Computed values

CuPt-ordered Ga2AsSb in R3m by PBEsol -> mean atomic volume 25.8 Å³/atom
Ta$_3$Nb$_3$As$_2$P$_4$ in Cm by MACE-MPA-0 (machine-learned potential) -> mean atomic volume 16.2 Å³/atom
NbWCN in P3m1 by PET-OMat-S (machine-learned potential) -> mean atomic volume 10.9 Å³/atom
L12 Ni$_3$Pt in Pm-3m by MEAM (force field) -> mean atomic volume 12.0 Å³/atom